β-ZrF4(100) + 1 ZrF4 unit, reaction ZrBr2* + 2 F* → ZrF2Br2(g) at the added Zr atom (originally bonded to 6 F), 1.54 nm² surface cell by r2SCAN+rVV10 (remark: not checked against measurements) -> desorption energy of the volatile etch product 1.89 eV
the aqueous cleavage of the Ge-Ge bond of Ge(OH)3-GeH3 (a cluster model of germanium) by water (helped by NH3), 3 further explicit waters, etchant at 1 mol/L, associative path by PBE0-D3(BJ)/SMD//B3LYP-D4 (remark: this method missed its lab check) -> relative Gibbs energy of the pre-reactive complex (25 °C, separated reactants as zero) 17.1 kJ mol⁻¹, first transition-state free energy with respect to infinitely separated reactants (germanium–oxygen bond formation and hydrogen transfer, 25 °C) 44.4 kJ mol⁻¹, relative Gibbs energy of intermediate 1 (adduct, 25 °C, separated reactants = 0) 38.8 kJ mol⁻¹, ΔG(TS2, Ge–Ge cleavage) vs. separated reactants at 25 °C 97.9 kJ mol⁻¹, second-intermediate free energy referenced to the free reactants (bond broken, entering group bonded to the centre, 25 °C) 91.7 kJ mol⁻¹, G_rel of the 3rd TS (H transfer, T = 25 °C, zero at separated reactants) 102.8 kJ mol⁻¹
reaction Ir(C2H4)2(acac)* → Ir(C2H4)2* + acac* on Ir(211) precovered with 6.6 CH3 per nm², 1.82 nm² cell, acac: acetylacetonate by optB88-vdW//rev-vdW-DF2 (remark: the same calculation in rev-vdW-DF2 missed its lab check on clean surfaces' barriers; the barrier may be far too high, as the path may not begin at the reactant's lowest pose; any barrier to entering the layer is left out; DFT didn't follow the whole path) -> ETS − E(gas-phase reactant) 0.00 eV
reaction AlH(CH3)2* → AlH(CH3)* + CH3* on Al-terminated γ-TiAl(110) precovered with 17.5 Al per nm², surface cell area 1.37 nm² by optB88-vdW//rev-vdW-DF2 (remark: the same calculation in rev-vdW-DF2 missed its lab check on clean surfaces' barriers; the barrier may be far too high, as the top wasn't joined to the reactant; no saddle, as the path falls straight to the products) -> proposed-path E_max relative to infinitely separated product adsorbates 0.35 eV, highest energy on the proposed pathway, relative to the vapor-phase reactant -0.93 eV
reaction Pt(CH3)3(Cp)* → Pt(CH3)3* + (Cp)* on Si-terminated PtSi(011) (axes b < a < c) precovered with 3.8 CH3 per nm², surface cell area 1.58 nm² by rev-vdW-DF2 (remark: this method missed its lab check on clean surfaces' barriers; the barrier may be too high, as the path starts above the reactants' lowest state; the saddle has no imaginary mode on a rigid slab; further bonds break past the saddle) -> reaction barrier measured from the adsorbed reactant 1.14 eV, ETS − E(gas-phase reactant) -0.44 eV
C on Si's site near the interface of nitrided SiO2 on the polar faces of 4H-SiC, 0.9 Å into the amorphous SiO2 from interface 2, the C face, (000-1), of 4H-SiC against nitrided SiO2, at a site bonded to 1 C + 3 O, Fermi level at the VBM of 4H-SiC, against graphite and Si by HSE06 (remark: one site in one model; includes a wider rearrangement of the stack; its depth differs with its charge; not checked against measurements) -> defect formation energy in charge state -2 11.91 eV
reactant complex of the gas-phase ligand exchange Rh(EtCp)(CO)2 + AlH3 → RhH(CO)2 + AlH2(EtCp), singlet state by ωB97X-D3(BJ) -> d(Al–C) for the bond formed by the reaction 3.13 Å, Al-C MBO (bond formed on reaction) 0.07
the transition state of the gas-phase reaction MoO2Br2 + Si(NH2)(OSiH3)3 → MoO(OSi(OSiH3)3)(NH2)Br2, singlet path; second reactant: a molecular model of an amino group on oxide; surface modeled: silicon oxynitride by ωB97X-D3(BJ) (remark: another of the model's groups binds in the highest saddle, which may lie too low) -> imaginary-mode wavenumber (magnitude) 44 1/cm, d(Mo–O) of the additional bond between the reactants 2.52 Å, bond order (Mayer) of the additional Mo···O bonding interaction between the reactants 0.18, sum of Hirshfeld charges on the atoms of the first reactant 0.01 e
α-Al2O3 [R-3c], Si–Si complex (Si_Al–Si_Al), charge -1, spin 1/2, about C3 symmetry, nucleus: O with 4 Al at 1.87 to 1.98 Å, 2.69 Å from the atom with the most spin, mean of 3 alike by HSE06 (remark: this charge is never the stable one) -> ¹⁷O isotropic hyperfine coupling constant -54.3 MHz, anisotropic ¹⁷O hyperfine coupling constant b (A∥ = a + 2b) -7.67 MHz, ¹⁷O CQ 2.26 MHz, EFG asymmetry (Vxx − Vyy)/Vzz 0.39, integrated spin magnetization in the atom's Voronoi volume 0.063 electrons, atomic s spin population ρs (PAW sphere) 0.006 electrons
Ru(Me-amd)2(CO)2 adsorbed on Al-terminated RuAl(100) precovered with 4.3 C2H5 per nm², 1.61 nm² cell, Me-amd: N,N'-dimethylacetamidinate by optB88-vdW//rev-vdW-DF2 (remark: the same calculation in rev-vdW-DF2 missed its lab check on clean surfaces; it binds differently on the clean surface) -> shift in adsorption energy vs. the clean surface (positive if weaker) 1.15 eV
MFM capacitor at V = 0 (film: Pca21 ZrO2 (001), both electrodes: Mo (110)), 8 cation planes thick, bcc Mo strained to fit the film, abrupt single-domain model, polarization counted from cubic fluorite, with 1/2 N added for each outermost cation at its top interface, polarized away from the top interface, planes counted from the interface that the polarization points away from by r2SCAN+rVV10 (remark: not checked against measurements) -> Fermi-level density of states of cation layer 7 0.0086 per eV per cation, Fermi-level density of states of cation layer 8 0.16 per eV per cation
bare Pt(111), reacted F2 (split into 2 × F (on Pt)), coverage 0.94 per nm² by r2SCAN on r2SCAN+rVV10 geometries (remark: other products may be lower) -> work function after adsorption 6.55 eV
bare Ru(0001) surface, ordered monolayer of the amine C10H6F17N (R-NH2 → RNH2*, R = 1H,1H,2H,2H-perfluorodecyl), packing density 3.17 molecules/nm², 2 per supercell by optB88-vdW on rev-vdW-DF2 geometries (remark: this kind of calculation missed its lab check; such changes were mostly too negative; noisy by about 0.05 eV) -> overlayer-induced change in work function ΔW -1.42 eV
oxygen vacancy (V_O) in the vicinity of the HfSiO4/Si(001) interface, interface 2 (lower Si (001) face vs. HfSiO4), 7.4 Å into a-HfSiO4, site with bonds to 1 Hf and 1 Si by r2SCAN (remark: one site in one model; not converged with the cell's size; a lower structure may be missing; the same calculation in HSE06 missed its lab check) -> ε(+2/0) − E_VBM, Si 0.03 eV
hexagonal La2O3, Fe-on-La substitution (Fe_La), charge +3, spin 2, about C1 symmetry, nucleus: La with 7 O at 2.32 to 2.79 Å, 3.44 Å from the atom with the most spin by HSE06 (remark: hardly checked against measurements for such a metal; this charge is never the stable one; a lower, rearranged state exists; the isotropic part lacks core polarization) -> isotropic hyperfine constant a_iso of ¹³⁹La 10.9 MHz, anisotropic HF constant b of ¹³⁹La (defined by A∥ = a + 2b) 1.78 MHz
amorphous oxide of Ga and Zn in the atomic ratio 5:1, O atom (bonded to 3 Ga at 1.91 to 2.05 Å), undefected host, quenched structure no. 4 by r2SCAN (remark: such values missed their lab check; a learned potential made the glass) -> ¹⁷O C_Q 4.52 MHz, electric-field-gradient (EFG) asymmetry η 0.30
α-cristobalite SiO2(101) with 4.9 single silanols per nm², O atom (in C3H7O2V; bonded to C and V; accepting an H bond from O) of the adsorbed product of the step O-VO(OiPr)2* + H → O-VO(OiPr)* + iPrOH (earlier: VO(OiPr)3 binds at O-H and loses OiPr as iPrOH), coverage 0.61 per nm² by r2SCAN on r2SCAN+rVV10 geometries (remark: the product may have lower forms) -> Bader atomic charge q(O) in the electronic ground state -1.17 e, Q_Bader of O (final state, incl. core-hole charge) -0.71 e, adsorbate's uptake of Bader electrons in response to core ionisation (overstates the charge transfer) 0.21
amorphous-phase Ga2O3, Ga atom (neighbours O at 1.86, 1.88, 1.95 and 2.17 Å; H at 1.67 Å; nearest metal Ga at 2.94 Å; 1.67 Å from the defect) at an O vacancy holding one H (charge -1; as H on metal; the missing O was bonded to 3 Ga; nearest metals Ga at 1.9 Å, Ga at 2.0 Å, Ga at 2.2 Å, Ga at 3.0 Å and Ga at 3.2 Å) by HSE06 ΔSCF on r2SCAN geometries (remark: not checked against measurements; a learned potential made the glass; metals trap two of the electrons; without the cell's charged background, about 0.2 eV higher per unit of positive charge) -> Ga 2p core-level binding energy shift relative to the Ga average in the defect-free film -0.36 eV
rutile SnO2 [P42/mnm], S on O's site, net spin 1 μB at charge +1 and 0 μB at charge 0 by HISS + one-dimensional multiphonon theory with HSE06 coupling (remark: one charge is never the lowest (negative U); such values missed their lab check badly, and real capture can be far faster) -> direct multiphonon hole capture cross-section at room temperature, charge state 0 4.2e-16 cm²
the reactant complex of the gas-phase ligand exchange TiH3I + SiH4 → TiH4 + SiH3I, singlet by ωB97M-V//ωB97X-D3(BJ) (remark: not checked against measurements) -> H(298 K) − ΣH(free reactants, 298 K) -29.6 kJ mol⁻¹
amorphous oxide of In and Ga in the atomic ratio 1:2, O atom (neighbours Ga at 1.77 Å (which has 4 O), In at 2.13 Å (4 O), In at 2.14 Å (6 O); 2.95 Å from the defect) at an O vacancy (charge 0; the missing O was bonded to 3 Ga; nearest metals Ga at 1.5 Å, In at 2.2 Å, Ga at 2.8 Å, Ga at 2.9 Å and Ga at 3.4 Å), spectrum broadened by 1 eV, photon energies calibrated using the experimental ZnO peak by r2SCAN with half a core hole (remark: such values missed their lab check; a learned potential made the glass) -> photon energy at which the O K-edge absorption cross section first reaches 0.25 Mb 531.76 eV, O K-edge XAS intensity-weighted average energy (IWAE, 528–548 eV) 538.98 eV, energy of the 1st of 2 peaks in the oxygen K-edge X-ray absorption spectrum 535.0 eV, photon energy of O K-edge absorption peak 2 of 2 538.0 eV
monoclinic HfO2(001)/amorphous SiO2 stack, Si atom (bonded to 3 O at 1.60 to 1.66 Å and 1 Si at 2.38 Å; 1.4 Å from the defect's centre; 1.4 Å into the amorphous SiO2 from the interface) at an O vacancy (charge 0; 1.9 Å into the amorphous SiO2 from the interface) in a stack by PBEsol ΔSCF on HSE06 geometries (remark: atoms' shifts narrowly missed their lab check; one small model of the interface; the frozen core made Si's shifts 12% too large in test molecules) -> Si 2p XPS peak shift toward higher binding energy from the average position inside the amorphous SiO2 before the defect is introduced -1.04 eV, silicon 2p chemical shift excluding final-state screening, referred to the average photoemission line inside the amorphous SiO2 film without the defect -0.28 eV, core-hole relaxation contribution to the Si 2p chemical shift vs. the defect-free a-SiO2 interior average -0.76 eV
gaseous RuCl3, name: ruthenium trichloride by G0W0@ωB97X-D3(BJ)//ωB97X-D3(BJ) (remark: not checked against measurements) -> electron binding energy of occupied level 13, numbered downward from the highest with degenerate levels taken together 14.0 eV, electron binding energy of occupied level 14, numbered downward from the highest with degenerate levels taken together 14.0 eV, electron binding energy of occupied level 15, numbered downward from the highest with degenerate levels taken together 14.5 eV, electron binding energy of occupied level 16, numbered downward from the highest with degenerate levels taken together 15.2 eV, electron binding energy of occupied level 17, numbered downward from the highest with degenerate levels taken together 15.2 eV, electron binding energy of occupied level 18, numbered downward from the highest with degenerate levels taken together 25.1 eV
SiH2Cl2 adsorbed on bare Ge(111), with adatoms and rest atoms (2×2), coverage 0.60 per nm², intact by ωB97M-V//r2SCAN+rVV10 (remark: the same calculation in r2SCAN+rVV10 missed its lab check; at best metastable, as a reacted form is lower in r2SCAN+rVV10) -> binding energy to the surface (negative if bound) -0.51 eV
one S atom on free-standing pristine monolayer 1H-WSe2 by RPBE-D3(0) on r2SCAN+rVV10 geometries (remark: r2SCAN+rVV10 missed the one such barrier measured; bonds of the sheet break open; the guest pulls one of the sheet's atoms from its place; partly strain, at r2SCAN+rVV10's lattice constant) -> saddle-point energy for passage through the sheet relative to the isolated atom 2.18 eV
amorphous phase of In-Ga-Zn-O with 1:3:6 cation stoichiometry, Zn atom (neighbours O at 1.89, 1.96, 1.97 and 2.10 Å; nearest metal Zn at 2.88 Å), undefected host, quenched structure no. 8 by r2SCAN ΔSCF (remark: not checked against measurements; a learned potential made the glass) -> Zn 2p core-level binding energy shift relative to the Zn average in the defect-free film -0.52 eV
Ti [P63/mmc], Fe impurity by optB86b-vdW on r2SCAN geometries (remark: the same calculation in r2SCAN missed its lab check) -> activation energy for interstitial diffusion at equilibrium, referenced to the most stable site 0.66 eV
protonolysis reaction Nb(CH3)3Cl2(g) + N2H4(g) → Nb(NH2NH)(CH3)3Cl(g) + HCl(g) by ωB97M-V//ωB97X-D3(BJ) (remark: this method missed its lab check on activation energies; a lower saddle may exist; a far lower saddle may exist) -> 298 K activation enthalpy for the singlet channel measured from the separated-reactant asymptote 28.4 kJ mol⁻¹
Ti/ML-MoS2 (single adatom) at 3% biaxial tension by r2SCAN+rVV10 (remark: this method missed its lab check on metal adatoms; functionals disagree on its spin) -> Eb of the adatom relative to the free atom (negative = bound) -2.718 eV
tetragonal (P42/nmc) ZrO2 with Y on 6.25% of the cation sites and Mo on 3.12% of the cation sites, stress-free, one quasi-random Zr29Y2MoO64 cell by r2SCAN+rVV10 -> mean Bader charge on Y atoms 2.26 e, mean Bader charge on Zr atoms 2.70 e, mean Bader charge on Mo atoms 2.81 e, mean Bader charge on O atoms -1.34 e
clean Mo(110) surface, band of the C-C stretch of CH bonded to two C and Mo (mixed with the bend of CH bonded to two C and Mo; the highest in wavenumber of 3 such; one mode per cell) at the reacting site after the step C5H5* → C5H4* + H* (earlier: Cp is adsorbed alone), cell area 1.1 nm² by rev-vdW-DF2 (remark: not checked against measurements; the product may have lower forms) -> infrared intensity per cell for polarization perpendicular to the surface 0.0 km/mol
InGaZnO4 (amorphous, quench rate = 270 K/ps), Ga atom (neighbours O at 1.83, 1.84, 1.84 and 1.88 Å; nearest metal Ga at 2.77 Å; 2.72 Å from the defect) at an O vacancy holding one H (charge 0; as H on metal; the missing O was bonded to 2 In and 2 Zn; nearest metals Zn at 1.7 Å, Zn at 1.8 Å, Ga at 2.7 Å, In at 2.7 Å and Ga at 3.3 Å) by HSE06 on r2SCAN geometries (remark: a learned potential made the glass; it may ionize in a larger cell; this form is never the stable one in HSE06) -> s contribution to the local spin moment in the PAW sphere 0.005 electrons, p-projected spin density integrated over the atomic PAW sphere 0.005 electrons, net spin of d character in the atom's projector augmented-wave sphere 0.001 electrons